DFT results

cubic Y2O3 (space group Ia-3), N on O's site next to a vacancy of Y, charge -3, C1 symmetry by HSE06 at r²SCAN's lattice => mean N–Y distance (defect N to 2 Y neighbours) 2.225 Å